First-principles data

formula	space group	case	method	remark	result
β-Ga2O3	C2/m	Te on O's site, on the O site with 4 Ga neighbours at a mean 2.01 Å, net spin 0 μB at charge +6 and 1 μB at charge +5, in a metastable form at charge +5	HSE06	it has rearranged away from the named sites; the same atoms are lower as another defect; one charge is never the lowest (negative U); an unsure charge correction; one vibration describes it poorly; the host also self-traps holes; from an extrapolated curve; such barriers missed their lab check, and real ones can be far lower	Marcus capture barrier (hole capture at charge +5) 0.00 eV
monoclinic HfO2	P21/c	Br on O's site, on the O site with 3 Hf neighbours at a mean 2.08 Å, net spin 0 μB at charge +3 and 1 μB at charge +2	HSE06	it has rearranged away from the named sites; a lower electronic state was found; one charge is never the lowest (negative U); such barriers missed their lab check, and real ones can be far lower	Marcus capture barrier (electron capture at charge +3) 0.43 eV
β-Si3N4	P6_3/m	magnesium–vacancy defect pair (Mg(Si)–v(N)), on the N site with 3 Si neighbours at a mean 1.73 Å, net spin 1 μB at charge 0 and 0 μB at charge -1	HSE06	one charge is never the lowest (negative U); the carrier changes its orbital on the way; from an extrapolated curve; such barriers missed their lab check, and real ones can be far lower	Marcus capture barrier (electron capture at charge 0) 1.90 eV; classical capture barrier from the configuration-coordinate curves (hole capture at charge -1) 0.03 eV; Marcus capture barrier (hole capture at charge -1) 0.04 eV
ZnGaInO4	P2/m	oxygen-site phosphorus, with its cations ordered, on the O site with 2 Ga + 2 Zn neighbours at a mean 2.03 Å, net spin 0 μB at charge +1 and 1 μB at charge 0, in a metastable form at charge +1	HISS	one charge is never the lowest (negative U); other motions may carry the capture; one vibration describes it poorly; from an extrapolated curve; such barriers missed their lab check, and real ones can be far lower	Marcus capture barrier (hole capture at charge 0) 0.02 eV
diamond cubic Si	Fd-3m	Pt on Si's site, net spin 0 μB at charge +2 and 1 μB at charge +1	DD-r²SCAN	such barriers missed their lab check, and real ones can be far lower	Marcus capture barrier (electron capture at charge +2) 2.06 eV; classical capture barrier from the configuration-coordinate curves (hole capture at charge +1) 0.01 eV; Marcus capture barrier (hole capture at charge +1) 0.01 eV
quartz (SiO2)	P3_221	hydrogen–oxygen defect pair (H(i)–O(i)), net spin 0 μB at charge +1 and 1 μB at charge 0, in a metastable form at charge 0	HSE06	a lower electronic state was found; the carrier changes its orbital on the way; one vibration describes it poorly; such barriers missed their lab check, and real ones can be far lower	Marcus capture barrier (electron capture at charge +1) 0.10 eV; classical capture barrier from the configuration-coordinate curves (hole capture at charge 0) 0.16 eV; Marcus capture barrier (hole capture at charge 0) 0.21 eV
4H-SiC	P6_3mc	silicon-site copper, on the hexagonal site of Si, net spin 3 μB at charge 0 and 2 μB at charge -1	r²SCAN	such barriers missed their lab check, and real ones can be far lower	Marcus capture barrier (electron capture at charge 0) 1.97 eV; classical capture barrier from the configuration-coordinate curves (hole capture at charge -1) 0.63 eV; Marcus capture barrier (hole capture at charge -1) 0.53 eV
Ge	-	tin–hydrogen defect pair (Sn(Ge)–H(i)), net spin 1 μB at charge 0 and 0 μB at charge -1	DD-r²SCAN	one charge is never the lowest (negative U); such barriers missed their lab check, and real ones can be far lower	Marcus capture barrier (electron capture at charge 0) 0.38 eV; Marcus capture barrier (hole capture at charge -1) 0.04 eV
baddeleyite (ZrO2)	-	zirconium-site germanium, net spin 0 μB at charge 0 and 1 μB at charge -1	HISS	one charge is never the lowest (negative U); the host also self-traps holes; from an extrapolated curve; such barriers missed their lab check, and real ones can be far lower	Marcus capture barrier (hole capture at charge -1) 0.72 eV
bixbyite In2O3	Ia-3	Ni on In's site, on the In site with 6 O neighbours at a mean 2.18 Å, net spin 1 μB at charge 0 and 2 μB at charge -1	DD-r²SCAN	the host also self-traps holes; such barriers missed their lab check, and real ones can be far lower	Marcus capture barrier (hole capture at charge -1) 0.08 eV
GaAs	-	silicon–vacancy defect pair (Si(Ga)–v(As)), net spin 1 μB at charge +1 and 0 μB at charge 0	HSE06	one charge is never the lowest (negative U); such barriers missed their lab check, and real ones can be far lower	Marcus capture barrier (electron capture at charge +1) 0.55 eV; Marcus capture barrier (hole capture at charge 0) 0.00 eV
α-Al2O3	-	iridium in an interstitial position, net spin 0 μB at charge +3 and 1 μB at charge +2, in a metastable form at charge +3	HISS	the same atoms are lower as another defect; the carrier changes its orbital on the way; such barriers missed their lab check, and real ones can be far lower	Marcus capture barrier (electron capture at charge +3) 0.80 eV; classical capture barrier from the configuration-coordinate curves (hole capture at charge +2) 1.18 eV; Marcus capture barrier (hole capture at charge +2) 0.95 eV